Calculated properties

Within r2SCAN+rVV10, a-Al₀.₄₇Hf₀.₂Zr₀.₁₉Si₀.₁₄O₁.₇₆₅ (remark: a learned potential made the glass) is found to have a density ρ of 5.030 g/cm^3, a Young's modulus of 140 GPa, an avg. CN of cations of 5.29, a mean bond length of 1.943 Å and a ΔEf of -3.36 eV atom⁻¹.
a-Zr₀.₄₅Y₀.₂₂Al₀.₁₇Ba₀.₁₆O₁.₆₄₅ was studied in DFT-r2SCAN (remark: a learned potential made the glass), where its static k value equals 17.9.
amorphous Zr36Al26La26Ti12 oxide was studied in DFT-r2SCAN (remark: a learned potential made the glass), where its static k value equals 20.1.
a-Ge₀.₁₄Sb₀.₁₉Te₀.₂₈₁Se₀.₃₈₉ was studied in DFT-HSE06 (remark: a learned potential made the glass), where its calculated E_gap (excl. tail states) equals 1.72 eV.
Within r2SCAN with HSE06's shift, a-Ge₀.₃₉As₀.₃₁Se₀.₃ (remark: a learned potential made the glass; this method failed a lab check: Tauc gap, between like materials) is found to have a calculated Tauc gap of 0.689 eV.
Within DFT-r2SCAN, a-Ge₀.₂₄Sb₀.₄₂Se₀.₃₄ (remark: a learned potential made the glass) is found to have a static k value of 26.1.
a-Ta₀.₄₉Ti₀.₄Ga₀.₁₁O₂.₁₉ was studied in r2SCAN+rVV10 (remark: a learned potential made the glass), where its density ρ equals 6.188 g/cm^3, its Young's modulus equals 102 GPa, its avg. CN of cations equals 5.46, its mean bond length equals 1.939 Å and its ΔEf equals -3.03 eV atom⁻¹.
Within DFT-r2SCAN, a-Mg₀.₅Zr₀.₅O₁.₅ (remark: a learned potential made the glass) is found to have a static k value of 18.9.